First-principles data

| Crystal | Symmetry | Functional | Absorption of a small sphere in water (400 to 700 nm) [μm²/μm³] | Absorption of a small sphere in water (700 to 1350 nm) [μm²/μm³] |
|---|---|---|---|---|
| Sr2Au3Sn | Imm2 | DFT (r2SCAN) | 33 | 9.1 |
| YRhPt | Imma | DFT (r2SCAN) | 13 | 3.8 |
| cubic Pt2AgS4 | Fd-3m | DFT (r2SCAN) | 12 | 9.0 |
| CuTi2S4 | R-3m | DFT (r2SCAN) | 18 | 5.7 |
| monoclinic PtPd3B2 | Pm | DFT (r2SCAN) | 16 | 7.8 |
| hexagonal In4Ag3 | P6/mmm | DFT (r2SCAN) | 8.3 | 1.3 |
| orthorhombic IrFe5 | Cmmm | DFT (r2SCAN) | 14 | 5.1 |
| orthorhombic Ga2PdY5 | Pbam | DFT (r2SCAN) | 23 | 5.9 |
| Rh4Zn3Sn | R-3m | DFT (r2SCAN) | 18 | 7.1 |
| rhombohedral AuV6 | R-3 | DFT (r2SCAN) | 10 | 3.4 |
| hexagonal TiZrCSe | P-6m2 | DFT (r2SCAN) | 18 | 6.3 |
| tetragonal AuPdHf4 | P4/mmm | DFT (r2SCAN) | 13 | 5.0 |
| tetragonal Bi3La4Sr2O2 | I4/mmm | r²SCAN+rVV10 | 9.7 | 9.9 |
| monoclinic Pd7Te3 | C2/m | DFT (r2SCAN) | 19 | 5.0 |
| cubic In3S4 | Fd-3m | DFT (r2SCAN) | 2.3 | 24 |
| Ti2IrPd | Fm-3m | DFT (r2SCAN) | 14 | 7.2 |